Computed values

Compound & Symmetry & System & Method & Remark & Result \\
\hline
PbCa2Te3 & P-3m1 & - & TASK & - & directionally averaged hole effective mass (harmonic mean) 0.370 mₑ \\
PbCa2Cl6 & C2/m & - & r²SCAN+rVV10 & - & directionally averaged hole effective mass (harmonic mean) 1.832 mₑ \\
Hg3STe2 & C2 & - & r²SCAN & - & directionally averaged hole effective mass (harmonic mean) 0.713 mₑ \\
AgScO2 & P6_3/mmc & - & GGA-PBEsol & - & directionally averaged hole effective mass (harmonic mean) 1.484 mₑ \\
Cd4Cl3FAt4 & I-42m & - & r²SCAN+rVV10+SOC & doubtful: the gap is so narrow that the bands may be inverted & directionally averaged hole effective mass (harmonic mean) 1.266 mₑ \\
Sc3In2N5 & R-3m & - & r²SCAN & - & directionally averaged hole effective mass (harmonic mean) 0.423 mₑ \\
BiAl2LiO6 & R3 & - & GGA-PBEsol & doubtful & directionally averaged hole effective mass (harmonic mean) 1.861 mₑ \\
Sc2InAlN4 & P3m1 & - & r²SCAN & - & directionally averaged hole effective mass (harmonic mean) 0.649 mₑ \\
KC2O2 & C2/m & - & GGA-PBEsol & doubtful & directionally averaged hole effective mass (harmonic mean) 4.166 mₑ \\
Nb3HfO6 & R-3 & - & GGA-PBEsol & - & directionally averaged hole effective mass (harmonic mean) 2.611 mₑ; G_Hill 66.72 GPa; Young's modulus (Voigt–Reuss–Hill average) 173.8 GPa; elastic tensor component C11 234.2 GPa; elastic tensor component C12 108.2 GPa \\
AgBa2N & R3m & - & WC & - & directionally averaged hole effective mass (harmonic mean) 0.660 mₑ \\
LaCu2InO4 & P-3m1 & - & r²SCAN & doubtful & directionally averaged hole effective mass (harmonic mean) 3.628 mₑ \\
ZnBe3RbPAs2 & Pmm2 & - & PBEsol+D3(BJ)+U & - & directionally averaged hole effective mass (harmonic mean) 0.247 mₑ \\
Mg4GeSe4S & Cm & - & r²SCAN & - & directionally averaged hole effective mass (harmonic mean) 0.206 mₑ; highest Γ-point phonon frequency of the simulation cell 249.7 1/cm; ΔE_mix vs. I4 Mg4GeS5 and I4 Mg4GeSe5 6.300 meV atom⁻¹ \\
rutile SnO2 & P42/mnm & at 15 GPa & GLLB-SC & - & directionally averaged hole effective mass (harmonic mean) 1.585 mₑ \\
Sn3Pb3Se2Te4 & C2/m & - & r²SCAN & - & directionally averaged hole effective mass (harmonic mean) 0.082 mₑ \\
ZnAlAsSe & R3m & - & r²SCAN & - & directionally averaged hole effective mass (harmonic mean) 0.283 mₑ \\
RbNaSc2S4 & P-6m2 & - & WC & - & directionally averaged hole effective mass (harmonic mean) 0.557 mₑ \\
InYRbCsO4 & P2/m & - & LDA (VWN) & - & directionally averaged hole effective mass (harmonic mean) 1.149 mₑ \\
Pt4Ti4Si3Ge & P-43m & - & mBEEF & - & directionally averaged hole effective mass (harmonic mean) 0.697 mₑ; ΔE_mix vs. F-43m TiPtGe and F-43m TiPtSi -0.357 meV atom⁻¹ \\
SnSi7C8 & P-4m2 & - & GFN1-xTB (tight binding) & - & directionally averaged hole effective mass (harmonic mean) 0.823 mₑ \\
PbZnLi2O4 & I-42m & - & TASK & - & directionally averaged hole effective mass (harmonic mean) 1.133 mₑ \\
In3Sc2N5 & Imm2 & - & GGA-PBEsol & - & directionally averaged hole effective mass (harmonic mean) 0.705 mₑ; G_Hill 47.35 GPa; Young's modulus (Voigt–Reuss–Hill average) 127.7 GPa; Hill-averaged Poisson ratio 0.348; speed of sound (longitudinal, polycrystalline) 6.021 km s⁻¹ \\
PSeCl & P21/m & - & TASK & - & directionally averaged hole effective mass (harmonic mean) 0.990 mₑ \\